Computed values

DFT-r2SCAN run on AgBi2Se3F (P21/m) finished: mean Bader charge (Ag) = 0.40 e, mean Bader charge (Bi) = 1.37 e, mean Bader charge (Se) = -0.79 e, mean Bader charge (F) = -0.78 e
DFT-r2SCAN run on Pt8GeSi2 (C2/m) finished: nearest neighbours (Pt–Si) = 2.41 Å, nearest neighbours (Pt–Ge) = 2.47 Å